{"compound": "CsSbSe2", "space_group": "C2/m", "system": "no spin", "measured": "CsSbSe2 (P21/c): density = 4.92 g/cm³ (direct density measurement)", "method": "r2SCAN", "density [g cm⁻³]": 4.29, "cohesive energy [eV/atom]": 2.87}
{"compound": "CrMg4NO4", "space_group": "I4/mmm, tetragonal", "method": "r2SCAN+rVV10", "density [g cm⁻³]": 4.13, "signed distance to the hull of all other phases (positive above) [meV/atom]": 56, "cohesive energy [eV/atom]": 5.28}
{"compound": "BiLaO4", "space_group": "P2/c, monoclinic", "method": "r2SCAN", "density [g cm⁻³]": 7.63, "signed distance to the hull of all other phases (positive above) [meV/atom]": 17, "cohesive energy [eV/atom]": 5.09}
{"compound": "HfMg2Pd2", "space_group": "I4/mmm, tetragonal", "method": "r2SCAN", "density [g cm⁻³]": 8.21, "signed distance to the hull of all other phases (positive above) [meV/atom]": 16, "cohesive energy [eV/atom]": 4.21, "electronic density of states at the Fermi level N(E_F) [per eV per atom]": 0.27}